DFT results

## Sc3Hf4Zr4 (P-1), neutral Hf vacancy (next to 6 Hf, 1 Sc and 5 Zr), 44-atom cell
DFT-r2SCAN results
average outward displacement of the defect's nearest neighbors: 0.053 Å
largest atomic shift in the host crystal: 0.105 Å

## In2AlPAs2 (P3m1), neutral In vacancy (site 3 of 4), 48-atom cell
DFT-r2SCAN results
average outward displacement of the defect's nearest neighbors: -0.317 Å
largest atomic shift in the host crystal: 0.358 Å

## Ge5Si9C2 (Pm), neutral Si vacancy (site 8 of 9), 32-atom cell
DFT-r2SCAN results
average outward displacement of the defect's nearest neighbors: 0.065 Å
largest atomic shift in the host crystal: 0.611 Å

## InAl3PSb3 (Pmm2, #25), neutral missing Sb atom (V(Sb)) (site 3 of 3), calculated in a cell of 32 atoms
DFT-r2SCAN results
average outward displacement of the defect's nearest neighbors: -0.164 Å
largest atomic shift in the host crystal: 0.581 Å

## CeTi2O6 (P-31m), neutral Ti vacancy, 27-atom cell
DFT-PBEsol results
average outward displacement of the defect's nearest neighbors: 0.206 Å
largest atomic shift in the host crystal: 0.425 Å

## MgHfPt2Bi2 (Fdd2, #43), neutral antisite Pt on the Mg sublattice (Pt(Mg)), calculated in a cell of 24 atoms
DFT-r2SCAN results
remark: doubtful: the result may have an error that comes from the set-up or the analysis
average outward displacement of the defect's nearest neighbors: -0.012 Å

## LiNiF3 (R-3), neutral Ni vacancy (site 2 of 2), 40-atom cell
DFT-r2SCAN results
average outward displacement of the defect's nearest neighbors: 0.111 Å
largest atomic shift in the host crystal: 0.236 Å

## Cd4ZnSeTe4 (Cm), neutral Cd vacancy (site 3 of 4), 30-atom cell
DFT-r2SCAN results
average outward displacement of the defect's nearest neighbors: -0.250 Å
largest atomic shift in the host crystal: 0.306 Å

## CrIrPt2 (P4/mmm, #123), neutral missing Ir atom (V(Ir)), calculated in a cell of 32 atoms
DFT-PBEsol results
average outward displacement of the defect's nearest neighbors: -0.022 Å
largest atomic shift in the host crystal: 0.048 Å

## KBiSSe (R3m, #160), neutral missing Se atom (V(Se)), calculated in a cell of 28 atoms
DFT-HSE06 results
average outward displacement of the defect's nearest neighbors: -0.040 Å
largest atomic shift in the host crystal: 0.403 Å

## MgSn2HgTe4 (P2/m, #10), neutral missing Hg atom (V(Hg)), calculated in a cell of 32 atoms
DFT-r2SCAN results
average outward displacement of the defect's nearest neighbors: 0.019 Å
largest atomic shift in the host crystal: 0.115 Å

## Sc5In3N8 (P2/m), neutral In vacancy (site 2 of 2), 32-atom cell
DFT-r2SCAN results
average outward displacement of the defect's nearest neighbors: 0.124 Å
largest atomic shift in the host crystal: 0.126 Å

## Sn2ZnO3 (Pmn21), neutral O vacancy (next to 2 Sn and 1 Zn), 24-atom cell
r²SCAN+rVV10 results
average outward displacement of the defect's nearest neighbors: -0.264 Å
largest atomic shift in the host crystal: 0.410 Å

## VSn3S6Se2 (Cm, #8), neutral missing Sn atom (Va(Sn)) (next to 4 S and 2 Se), calculated in a cell of 24 atoms
DFT-r2SCAN results
average outward displacement of the defect's nearest neighbors: 0.058 Å
largest atomic shift in the host crystal: 1.113 Å

## CdZn6Se7 (R3m, #160), neutral missing Zn atom (V(Zn)) (site 5 of 6), calculated in a cell of 42 atoms
DFT-r2SCAN results
average outward displacement of the defect's nearest neighbors: -0.079 Å
largest atomic shift in the host crystal: 0.112 Å

## V5O12 (P1, #1), neutral missing O atom (Va(O)) (site 8 of 12), calculated in a cell of 34 atoms
DFT-HSE06 results
average outward displacement of the defect's nearest neighbors: 0.483 Å
largest atomic shift in the host crystal: 0.533 Å

## MgCd4S3Se2 (P1, #1), neutral antisite Mg on the Cd sublattice (Mg(Cd)) (next to 3 S and 1 Se), calculated in a cell of 30 atoms
DFT-PBEsol results
average outward displacement of the defect's nearest neighbors: -0.056 Å
largest atomic shift in the host crystal: 0.056 Å

## Ca3Au2Zn9 (C2/m, #12), neutral antisite Au on the Ca sublattice (Au(Ca)) (next to 2 Au and 14 Zn), calculated in a cell of 28 atoms
DFT-r2SCAN results
average outward displacement of the defect's nearest neighbors: -0.034 Å
largest atomic shift in the host crystal: 0.165 Å

## Hf3Ta2S3Se7 (P3m1, #156), neutral missing Ta atom (V(Ta)) (site 2 of 2), calculated in a cell of 45 atoms
r²SCAN+D3(BJ) results
average outward displacement of the defect's nearest neighbors: 0.199 Å
largest atomic shift in the host crystal: 0.442 Å

## TaNb2MoSe8 (Pmm2, #25), neutral missing Se atom (V(Se)) (site 1 of 4), calculated in a cell of 24 atoms
r²SCAN+rVV10 results
average outward displacement of the defect's nearest neighbors: 0.228 Å
largest atomic shift in the host crystal: 0.461 Å

## RhCu7 (Fm-3m, #225), neutral missing Cu atom (V(Cu)) (next to 12 Cu), calculated in a cell of 32 atoms
DFT-r2SCAN results
average outward displacement of the defect's nearest neighbors: -0.014 Å
largest atomic shift in the host crystal: 0.014 Å

## NbPd6Zn (P4/mmm, #123), neutral antisite Nb on the Zn sublattice (Nb(Zn)), calculated in a cell of 32 atoms
DFT-r2SCAN results
average outward displacement of the defect's nearest neighbors: -0.018 Å
largest atomic shift in the host crystal: 0.036 Å

## La4IrSe2S (P2/m, #10), neutral antisite S on the Se sublattice (S(Se)) (site 2 of 2), calculated in a cell of 32 atoms
DFT-r2SCAN results
average outward displacement of the defect's nearest neighbors: -0.054 Å
largest atomic shift in the host crystal: 0.070 Å

## MgSc2Al9 (P4/mmm, #123), neutral antisite Mg on the Sc sublattice (Mg(Sc)), calculated in a cell of 48 atoms
DFT-r2SCAN results
average outward displacement of the defect's nearest neighbors: -0.010 Å
largest atomic shift in the host crystal: 0.023 Å